Crystal; Symmetry; Case; Method; Remark; Result
KNaTl2I4; P2/m; -; rSCAN; -; calculated bandgap 3.17 eV
trigonal GeS3Se3Zr2; P3m1; -; vdW-DF2; -; frequency of the lowest Γ-point optical mode (negative values denote imaginary frequencies) 17.12 cm^-1
monoclinic CaCl3PZn2; Pm; using the CaZn2PBr3 cell parameters; DFT (r2SCAN); without LO-TO splitting; highest Γ-point phonon frequency 386 cm^-1
tetragonal AgC2Cs; P42/mmc; -; DD-r2SCANH; -; calculated bandgap 4.78 eV
CdI2-type vanadium diiodide; -; uniaxial strain ∥ [1-100]: -3%; DD-RSH-CAM; -; max. atomic spin moment m_s 2.839 μ_B
orthorhombic CdInMn; Pmmm; -; DFT (r2SCAN); -; "DOS near E_F (about ±0.4 eV) 0.463 states/eV per atom; highest Γ-point phonon frequency of the simulation cell 219.7 cm^-1; max. atomic spin moment m_s 3.910 μ_B"
tetragonal ordered AlAs0.8Sb0.2; I-4; uniaxial strain ∥ [001]: +1.6%; DFT (r2SCAN); -; "unit cell dimension a 9.084 angstrom; lattice parameter c 5.870 angstrom; ρ_calc 3.815 g/cc; average nearest-neighbor distance 2.484 angstrom; distance from arsenic to the closest atom in its first coordination shell 2.465 angstrom; longest As bond length in the first coordination shell 2.479 angstrom"
NaLi5Cl3Br3; P1; -; BEEF-vdW; doubtful: it includes the strain energy of another functional's geometry; alloy formation enthalpy from the P-4m2 parent compounds Li2ClBr and Na2ClBr 6.330 meV atom⁻¹
cubic Fe2Pt; Fd-3m; -; optB86b-vdW; -; E_form -0.09 eV atom⁻¹
ScZr3Sn2; P-4m2; -; hybrid DFT (HSE06); doubtful: it includes the strain energy of another functional's geometry; E_form -0.52 eV atom⁻¹
Mg2CdSc6In3; C2/m; -1.2% biaxial strain in the (100) plane; HISS; -; calculated bandgap 0.00 eV
tetragonal Cl5Fr2OW; I4mm; at 4 gigapascals; DFT (r2SCAN); -; frequency of the lowest Γ-point optical mode (negative values denote imaginary frequencies) 43.42 cm^-1
orthorhombic GePbZr4; Imma; -; DFT (r2SCAN); -; DOS near E_F (about ±0.4 eV) 0.726 states/eV per atom
1T-vanadium disulfide; -; -; HSE06+D3(BJ); doubtful; calculated bandgap 0.30 eV
tetragonal ordered Rb0.5Na0.5MgBi; P4mm; -; WC; doubtful: it includes the strain energy of another functional's geometry; E_form -0.45 eV atom⁻¹
rhombohedral ordered GaTe0.5Se0.5; R-3m; [11-20], [1-100] shear strain component = +4.5%; DFT-PBEsol; -; "DOS near E_F (about ±0.2 eV) 0.398 states/eV per atom; mean carrier speed at the Fermi energy 9.429 10⁵ m/s; strain-induced change in total energy 4.010 meV atom⁻¹; shear component of the stress tensor 1.185 GPa"
tetragonal ordered HgSn0.5Si0.5As2; I-42m; -; SevenNet-0 (machine-learned potential); -; "shear modulus (VRH average) 12.30 GPa; Hill Young's modulus E_H 34.02 GPa; elastic stiffness coefficient c11 59.30 GPa; elastic stiffness coefficient c12 42.19 GPa; elastic stiffness coefficient c13 42.54 GPa; elastic stiffness coefficient c33 62.71 GPa"
tetragonal MgNScTi2; P4/mmm; -; optB88-vdW; -; cell volume per atom 15.8 Å^3/atom
RuCo3Ni2; P3m1; -; PET-OMat-S (machine-learned potential); -; "elastic stiffness coefficient c44 82.90 GPa; Poisson's ratio (Voigt–Reuss–Hill average) 0.286; polycrystalline longitudinal elastic wave velocity v_l 5.832 km s⁻¹; v_t (polycrystal) 3.190 km s⁻¹; Debye temperature derived from elastic moduli 469.7 K"
tetragonal Al3MoRh2; P4/mmm; -; DFT (LDA); -; DOS near E_F (about ±0.2 eV) 0.707 states/eV per atom
orthorhombic Ag3Cu2; Immm; -; SevenNet-l3i5 (machine-learned potential); -; frequency of the lowest Γ-point optical mode (negative values denote imaginary frequencies) 62.58 cm^-1
B2NP; Pmn21; -2.25% uniaxial strain along [010]; PBEsol+D3; -; calculated bandgap 0.37 eV
tetragonal Fe3NiZr8; P422; -; DFT-PBEsol; -; bulk modulus K 128 GPa
K4Cu4SeS3; Imm2; -; PET-MAD-S 1.6 (machine-learned potential); -; bulk modulus K 42 GPa